180-degree domain wall lying in (100) in ferroelectric Pca21 HfO₂, tetragonal mode not reversed, polar layers shifted ½ cell, strain ⊥ P: 0% along a, -1.5% along b / PBEsol (remark: not checked against measurements; the functionals may have ended in unlike forms of the wall) / domain wall formation energy (DWE): 482.8 mJ/m²